compound & symmetry & functional & result \\
\hline
Au4Ir3La8Rh & R-3m, #166 & r2SCAN & interband ε2 (0.5 eV) 56; interband ε2 (0.75 eV) 18; interband ε2 (1 eV) 15; interband ε2 (1.25 eV) 23; interband ε2 (1.5 eV) 28; interband ε2 (2 eV) 15 \\
GaNiPdZn & P4mm, #99 & r2SCAN & interband ε2 (3 eV) 8.5; interband ε2 (5 eV) 9.4 \\